CH$_{2}$CHCH* on Al/Rh-terminated RhAl(110) precovered with 3.0 I*/nm², 1.01 nm² cell
functional: optB88-vdW//rev-vdW-DF2
remark: the same calculation in rev-vdW-DF2 missed its lab check on clean surfaces
formation energy ΔE$_{f}$ with respect to gaseous CH$_{4}$ and H$_{2}$: 3.08 eV
adsorption energy penalty vs. the clean surface (positive = weaker binding): -0.19 eV

oxygen interstitial near the heterointerface of an amorphous SiO$_{2}$ film on amorphous InGaZnO$_{4}$, 1.8 Å into the amorphous SiO2 from interface 1, bonded to 2 Si at charge +2, bonded to 2 Si at charge -2, Fermi level at the VBM of amorphous InGaZnO4, against O2 molecules
functional: HISS
remark: one site in one model; not checked against measurements
defect formation energy E$_{f}$ for q = 0: 1.56 eV
defect formation energy E$_{f}$ for q = -1: 4.33 eV
defect formation energy E$_{f}$ for q = -2: 7.04 eV

CH$_{3}$N(CH$_{3}$)CH$_{2}$CHN(CH$_{3}$)CH$_{3}$ on Al-terminated NiAl(100)
functional: r2SCAN+rVV10//rev-vdW-DF2
remark: the same calculation in rev-vdW-DF2 missed its lab check
formation energy taking CH$_{4}$(g), NH$_{3}$(g) and H$_{2}$(g) as reference states: 4.41 eV

CH$_{3}$CH$_{2}$O on acac-precovered Ir(111) (3.1 acac/nm²), 1.61 nm² cell, acac: acetylacetonate
functional: r2SCAN+rVV10//rev-vdW-DF2
remark: the same calculation in rev-vdW-DF2 missed its lab check on clean surfaces; the layer has a lower arrangement that the search missed; the search may have missed a lower arrangement of the layer
formation energy taking CH$_{4}$(g), H$_{2}$O(g) and H$_{2}$(g) as reference states: 2.04 eV

adsorbed C$_{2}$H$_{5}$ on the Al/Cu-terminated (001) facet of the η2 phase of CuAl (lattice parameters a > c > b)
functional: optB88-vdW//rev-vdW-DF2
remark: the same calculation in rev-vdW-DF2 missed its lab check
formation energy ΔE$_{f}$ with respect to gaseous CH$_{4}$ and H$_{2}$: 0.54 eV

adsorbed SiH$_{3}$SiH$_{2}$SiH$_{2}$ on CoSi(100) (mixed Co/Si termination, PF$_{3}$ precoverage 4.3 nm⁻²), 1.17 nm² cell
functional: RPBE//rev-vdW-DF2
remark: the same calculation in rev-vdW-DF2 missed its lab check on clean surfaces; an adsorbed state may be short-lived
formation energy ΔE$_{f}$ with respect to gaseous SiH$_{4}$ and H$_{2}$: 0.49 eV

COOH on Rh(111) at an initial Cp coverage of 1.3 nm⁻², 1.57 nm² cell
functional: RPBE//rev-vdW-DF2
remark: the same calculation in rev-vdW-DF2 missed its lab check on clean surfaces
formation energy taking H$_{2}$O(g), CH$_{4}$(g) and H$_{2}$(g) as reference states: 2.00 eV

Sc(Me-amd)Cp adsorbed on Sc/Si-terminated ScSi(010) (axes c < a < b), Me-amd: N,N'-dimethylacetamidinate
functional: optB88-vdW//rev-vdW-DF2
remark: the same calculation in rev-vdW-DF2 missed its lab check
E$_{f}$ (vs. Sc(s), CH$_{4}$(g), NH$_{3}$(g), H$_{2}$(g)): 4.82 eV